Simulation summary

[HLE17] Cs3InF6 (space group I4/mmm): electron effective mass m* = 0.67 m0
[GFN1-xTB (tight binding)] Ga2Al2BAs5 (space group R3m), ε_[0001] = -3.6%, uniaxial: V/N = 20.5 A^3/atom
[rev-vdW-DF2] Bi3SbTe6 (space group R-3m), R-3m order with 17% unlike pairs: configurational energy (R3m ordering taken as zero) = -0.052 meV/atom
[DFT (PBEsol)] HfTi2Zn2Al2 (space group C2/m), +2.25% biaxial strain in (001), no Poisson relaxation: electronic DOS in a window of about ±0.4 eV centered on the Fermi energy = 0.777 states/eV per atom, strain energy per atom = 13.22 meV/atom, ⟨σ∥⟩ (tension positive) = 5.583 GPa
[SevenNet-l3i5 (machine-learned potential)] Li2CdSiS2Se2 (space group Pm): V/N = 22.9 A^3/atom
[SG4] Ta2Si (ditantalum silicide) (space group I4/mcm): theoretical electronic band gap = 0.00 eV [measured: band gap 0 eV (metallic, no gap)]
[PET-OMat-S (machine-learned potential)] Ag5Li4 (space group I4/mmm) (remark: without LO-TO splitting): top zone-centre optical mode = 338 1/cm
[r2SCAN meta-GGA] MgSiO3 (space group P21/c), +1% biaxial strain in the (100) plane: electron effective mass m* = 0.44 m0
[r2SCAN meta-GGA] Ga6NP5 (space group P3m1): ΔEf = -0.41 eV atom⁻¹
[PBEsol+SOC] CmO2 (space group Fm-3m), (111) in-plane biaxial strain of -0.5% (remark: doubtful): electronic DOS in a window of about ±0.2 eV centered on the Fermi energy = 0.592 states/eV per atom
[DFT-LDA] CaRh3Sn2 (space group P6/mmm): theoretical electronic band gap = 0.00 eV
[DFT (PBEsol)] FeIr3 (space group Pm-3m), ε_[110] = +1.5%, uniaxial: net magnetization = 0.00 μ_B/atom